Simulation summary

Task: estimate the HSE06 on r2SCAN geometries result for a Ga atom (bonded to 4 O at 1.80 to 1.99 Å) in amorphous Ga-Zn-O with Ga:Zn = 2:1 (pristine structure from quench run 8) (remark: such values missed their lab check; a learned potential made the glass).
Answer: C_Q (e²qQ/h) of ⁷¹Ga 24.7 MHz

Q: What does HSE06 on r2SCAN geometries give for a Ga atom (bonded to 4 O at 1.79 to 1.90 Å) in amorphous indium gallium zinc oxide with an atomic ratio of In:Ga:Zn = 2:3:1 (pristine structure from quench run 8) (remark: such values missed their lab check; a learned potential made the glass)?
A: The C_Q (e²qQ/h) of ⁷¹Ga is -20.7 MHz.

Task: estimate the DFT (r2SCAN) result for a Ga atom (bonded to 4 O; to 5 O without the defect; 1.98 Å from the defect) at an O vacancy (charge +2; the missing O was bonded to 4 Ga; nearest metals Ga at 2.0 Å, Ga at 2.1 Å, Ga at 2.5 Å, Ga at 2.7 Å and Ga at 3.1 Å) in amorphous Ga2O3 (remark: such values missed their lab check; a learned potential made the glass).
Answer: C_Q (e²qQ/h) of ⁷¹Ga -22.7 MHz and quadrupolar asymmetry 0.84

Q: What does DFT (r2SCAN) give for a Ga atom (bonded to 4 O; 3.84 Å from the defect) at interstitial H (charge +1; as a hydroxyl; nearest metals Ga at 2.3 Å, Ga at 2.3 Å, Zn at 2.4 Å, Ga at 2.7 Å and Zn at 3.0 Å) in amorphous Ga-Zn-O with Ga:Zn = 1:1 (remark: such values missed their lab check; a learned potential made the glass; includes a lasting rearrangement of the glass)?
A: The C_Q (e²qQ/h) of ⁷¹Ga is 12.2 MHz and the quadrupolar asymmetry is 0.60.

Q: What does DFT (r2SCAN) give for a Ga atom (bonded to 5 O; 3.22 Å from the defect) at an O vacancy holding one H (charge -1; as H on metal; the missing O was bonded to 1 In and 2 Ga; nearest metals Ga at 1.7 Å, Ga at 1.9 Å, In at 2.2 Å, In at 3.2 Å and Ga at 3.5 Å) in amorphous In-Ga oxide (In:Ga = 1:2) (remark: such values missed their lab check; a learned potential made the glass; the structure isn't a minimum in HSE06; metals trap two of the electrons, and in HSE06 such forms are almost never as stable as charge +1)?
A: The C_Q (e²qQ/h) of ⁷¹Ga is 17.2 MHz and the quadrupolar asymmetry is 0.52.

Task: estimate the DFT (r2SCAN) result for a Ga atom (bonded to 4 O at 1.83 to 1.87 Å) in amorphous indium gallium zinc oxide with an atomic ratio of In:Ga:Zn = 1:2:1 (pristine structure from quench run 8) (remark: such values missed their lab check; a learned potential made the glass).
Answer: C_Q (e²qQ/h) of ⁷¹Ga 12.2 MHz and quadrupolar asymmetry 0.44

Task: estimate the DFT (r2SCAN) result for a Ga atom (with a share of the trapped electrons; neighbours O at 1.92, 1.95 and 2.04 Å; nearest metal Ga at 2.52 Å; 1.59 Å from the defect) at an O vacancy (charge 0; the missing O was bonded to 2 Ga and 1 Zn; nearest metals Ga at 1.2 Å, Ga at 1.6 Å, Zn at 2.5 Å, Ga at 3.1 Å and Ga at 3.3 Å) in amorphous Ga-Zn-O with Ga:Zn = 5:1 (remark: such values missed their lab check; a learned potential made the glass).
Answer: C_Q (e²qQ/h) of ⁷¹Ga -26.1 MHz and quadrupolar asymmetry 0.47

Q: What does LAK on r2SCAN geometries give for a Ga atom (with a share of the trapped electrons; neighbours O at 1.93, 1.95 and 2.14 Å; H at 1.80 Å; nearest metal Ga at 2.47 Å; 1.28 Å from the defect) at an O vacancy holding one H (charge -1; as H on metal; the missing O was bonded to 2 Ga and 1 Zn; nearest metals Ga at 1.3 Å, Ga at 1.7 Å, Zn at 2.1 Å, Ga at 3.0 Å and Ga at 3.5 Å) in amorphous indium gallium zinc oxide with an atomic ratio of In:Ga:Zn = 1:4:1 (remark: such values missed their lab check; a learned potential made the glass; metals trap two of the electrons, and in HSE06 such forms are almost never as stable as charge +1)?
A: The C_Q (e²qQ/h) of ⁷¹Ga is 11.9 MHz and the quadrupolar asymmetry is 0.67.

Task: estimate the DFT (r2SCAN) result for a Ga atom (bonded to 4 O at 1.81 to 1.89 Å) (the lower in coupling of 2 such) in amorphous In-Ga-O with In:Ga = 1:5 (pristine structure from quench run 4) (remark: such values missed their lab check; a learned potential made the glass).
Answer: C_Q (e²qQ/h) of ⁷¹Ga 17.7 MHz and quadrupolar asymmetry 0.52